Calculated properties

cubic Au1 In1 Sb1 in No. 216, neutral antisite indium on the gold sublattice (In_Au), 48-atom cell by r2SCAN+D3(BJ)-ATM+SOC -> DOS near EF (about ±0.4 eV) 0.488 states/eV per atom